Calculations on the etch step (*N)2(*NH)Si(OH) + H2O(g) + NH3(g) → (*N)2Si(OH)2···*NH2 + NH3(g) (H2O adding across the Si-N back bond (to *NH), with NH3 as the proton's relay) on NH2/NH-terminated β-Si3N4(0001) (6.0 NH2/nm², 6.0 NH/nm²) (1.50 nm² surface cell) with HSE06-D3(BJ)//r2SCAN+rVV10 with a CCSD(T) cluster correction (remark: not checked against measurements; a better way to the gas may need less) yield a desorption energy of the gas-phase product of 0.43 eV. Calculations on the reaction PH3(g) + Cl* → PH2* + HCl(g) (exchange with a surface group; the molecule's H atom bonds to the surface group's Cl atom, and the rest of the molecule stays on the surface) at a surface Ga atom on otherwise clean α phase of the c(4×4) reconstruction of GaAs(001) (with H on a neighbouring As, dimer in the middle of its block, 1.28 nm² surface cell) with r2SCAN+rVV10 (remark: not checked against measurements; includes a rearrangement after desorption) yield a desorption energy of the gaseous product of -0.13 eV. Calculations on the etch step (*Ge)GeCl3 + Cl(g) → *Ge• + GeCl4(g) (Cl• breaking the last Ge-Ge back bond) on H-terminated Ge(111) with one H per top-layer Ge atom (1.25 nm² surface cell) with RPBE//r2SCAN+rVV10 (remark: not checked against measurements; its electronic state is in doubt) yield a product desorption energy of -0.18 eV. Calculations on the etch step (*O)3Si(CH3) + HF(g) + NH3(g) → (*O)2SiF(CH3) + *OH + NH3(g) (HF breaking the Si-O back bond, with NH3 as the proton's relay) on α-cristobalite SiO2(101) at 4.9 Si-CH3 groups/nm² (1.63 nm² surface cell) with HSE06-D3(BJ)//r2SCAN+rVV10 with a ωB97M-V cluster correction (remark: not checked against measurements; a better way to the gas may need less) yield a desorption energy of the gas-phase product of 0.16 eV.